| Crystal | Space group | Method | Result |
|---|---|---|---|
| MgNPTh | No. 129 | HSE06 hybrid DFT | volume 19.2 Å³/atom |
| cubic Laves phase Ir2Yb | - | r2SCAN meta-GGA | energy of formation -0.70 eV/atom |
| O20SiV7 | No. 2 | r²SCAN+U | energy of formation -2.25 eV/atom |
| Zr4Ru3Si | Im-3m | r2SCAN meta-GGA | net moment 0.00 μB/atom |